First-principles data

r2SCAN predicts that Li2CoGe (F-43m) has a ρ_calc of 4.70 g/cm^3, an E_hull (compound itself excluded from the hull) of 117 meV/atom, a cohesive energy per atom of 3.11 eV/atom and a DOS at the Fermi level of 0.32 per eV per atom.
r2SCAN predicts that Zr2V3Si3B (Cmcm) has a ρ_calc of 5.63 g/cm^3, a cohesive energy per atom of 5.79 eV/atom and a DOS at the Fermi level of 0.26 per eV per atom.
r2SCAN gives Rb3Pu4O13 (I4/mmm) a ρ_calc of 7.64 g/cm^3, an E_hull (compound itself excluded from the hull) of 162 meV/atom and a cohesive energy per atom of 5.14 eV/atom.
r2SCAN predicts that LaMgCu2 (R-3m) has a ρ_calc of 5.77 g/cm^3, an E_hull (compound itself excluded from the hull) of 23 meV/atom, a cohesive energy per atom of 3.51 eV/atom and a DOS at the Fermi level of 0.72 per eV per atom.